DFT results

* gas-phase reaction SiH3(OtBu) → SiH3(OH) + Me2C=CH2: transition-state theory on r2SCAN-D4//PBE0-D3(BJ) (remark: not checked against measurements) log10 k∞ (s⁻¹) at 200 °C -9.3, log10 k∞ (s⁻¹) at 300 °C -5.3, log10 k∞ (s⁻¹) at 400 °C -2.5